Ag4(SO4)Te [P2_13]; a photovoltaic cell's simulation (drift-diffusion, with HSE06's gap and AMSET on r2SCAN's bands); cell efficiency under the lamp 16.2 %; fill factor under the lamp 72 %; short-circuit current per watt under the lamp 297 mA/W; open-circuit voltage under the lamp 0.76 V